First-principles data

crystal, space group, system, functional, formation enthalpy [eV]
Ba3In2O6, I4/mmm, "V_O[0], 8g position, fractional coordinates 0, 0.5, 0.08, O-rich chemical potential", r²SCAN, 3.78
ordered W0.75Mo0.25, Fm-3m, "V_Mo[0], Mo-rich limit", r²SCAN, 3.41
LaAl2Ge2, P-3m1, "V_Al[0], Al-rich limit", r²SCAN, 0.44
stannite-type Cu2FeGeS4, -, "V_Cu[0], Cu-rich limit", r²SCAN, 0.72
Mn3Al5, I4/mmm, "neutral Al vacancy, site 2b at 0 0 0.5, Al-rich", r²SCAN, 1.11
NaAs, P2_12_12_1, "V_As[0], under As-rich growth conditions, 4a site at x = 0.15, y = 0.17, z = 0.13", r²SCAN, 1.35
IrIn3, Pnma, "neutral In vacancy, site 8d at 0.17 0.55 0.86, In-rich", r²SCAN, 1.12
Ca4Ti3O10, Pbca, "neutral Ti vacancy, site 8c at 0.0 0.01 0.86, Ti-rich", r²SCAN, 14.00